Calculations on manganese(II) oxide (MnO) (R-3m) (under -3.6% of biaxial strain in the (0001) plane) with HSE06 yield a calculated largest energy gap near the Fermi level of 3.292 eV, a calculated energy of the lowest unoccupied state relative to the highest occupied state of 3.292 eV and a largest on-site spin moment of 4.497 Bohr magnetons. In experiments on unstrained MnO (Fm-3m), the band gap is 3.6 eV (298 K). In experiments on unstrained MnO (NaCl type, rhombohedrally distorted, R-3m), the ordered moment is 4.7 μB (for Mn).

With PBEsol, we obtain for Ba2Ca3Sr2 (P-1) a lowest Γ-point phonon frequency excluding acoustic modes (imaginary reported as negative) of 34.34 1/cm.

Calculations on the neutral point defect V_{Al} in ordered Sc0.5Al0.5N (Pmc21) (32-atom cell) with AK13 yield a net spin magnetic moment per cell of 1 Bohr magnetons and a largest on-site spin moment of 0.327 Bohr magnetons.

With HSE06, we obtain for the (11-20) surface of Zr4AsN2S (P-6m2) (8.4 Å film) a WF of 3.15 eV.

Calculations on the neutral point defect V_{Si} (site 5 of 5) in GeSi11 (P31m) (36-atom cell, Si-rich) with rev-vdW-DF2 (remark: doubtful: it includes the strain energy of another functional's geometry) yield a formation enthalpy of 3.16 eV.

With PBEsol, we obtain for an Au2Cu3InSn6(11-20) slab (R-3) (11.2 Å film) a WF of 4.25 eV.

With HSE06, we obtain for a (001)-oriented slab of Ag4Cu (about 9 Å thick ({111} on the underlying cubic axes)) a WF of 4.41 eV.

Calculations on the point defect S_{O} (site 1 of 2) in Ba3MoO6 (R-3) (1 in 24) with TM (remark: doubtful: it includes the strain energy of another functional's geometry) yield a substitutional energy of 2.31 eV.